Calculated properties

r2SCAN predicts that a SmMgIn(11-20) slab (No. 189) has an E_surf of 1.10 J m-2.

r2SCAN predicts that gamma′-Fe3PtN has a mass per unit volume of 10.99 g/cm3, a decomposition energy (negative if stable) of -13 meV/atom, an atomisation energy per atom of 5.11 eV per atom and a density of states at the Fermi level of 0.66 per eV per atom.

r²SCAN+U predicts that Ba2MnF6 (No. 139) has a magnetization M of 0.00 μ_B/atom.

HSE06+D3 predicts that MoKrI3 (No. 194) has a calculated direct band gap of 2.67 eV and a mass per unit volume of 5.07 g/cm3.